| crystal | system | method | remark | result |
|---|---|---|---|---|
| H-covered Si(110) | band of the bend of SiH bonded to three Si (4 modes per cell) at the reacting site before the step H* + H* → H2(g) (at two bonded surface atoms (Si-H and Si-H)), 1.3 nm² cell | rev-vdW-DF2 | not checked against measurements | absolute IR intensity A per cell (E-field perpendicular to the surface) 2.4 km/mol |
| 3C-SiC | point defect Fe_C, Q = +2 e, N_unpaired = 2, Fe shifted off the lattice site (quasi-interstitial with adjacent vacancy), free-carrier scattering omitted, N_defect = 1 x 10^20 cm^-3 | HSE06 (partly with r²SCAN force constants) + T-matrix and Boltzmann transport | the same calculation in r2SCAN missed its lab check on dopants that give free carriers; the defect's scattering is probably a little low; leaves out scattering by the defect's spin or reorientation; from a small supercell, whose images affect the defect strongly | mean phonon-defect scattering rate at 2 THz (force-constant perturbation only) 0.24 ns⁻¹; mean phonon-defect scattering rate at 3 THz (force-constant perturbation only) 1.4 ns⁻¹; mean phonon-defect scattering rate at 4 THz (force-constant perturbation only) 5.8 ns⁻¹; mean phonon-defect scattering rate at 6 THz (force-constant perturbation only) 110 ns⁻¹; mean phonon-defect scattering rate at 8 THz (force-constant perturbation only) 180 ns⁻¹; mean phonon-defect scattering rate at 12 THz (force-constant perturbation only) 120 ns⁻¹ |